zinc blende AsGa, Li(i)-Si(As) pair, charge 0, atom: Ga with 1 Si at 2.42 Å, 3 As at 2.46 to 2.52 Å and 1 Li at 2.80 Å, 2.4 Å from the defect / r2SCAN / Bader charge of Ga (ground state) 0.46 e / change in the Bader charge of Ga (from the perfect crystal) -0.21 e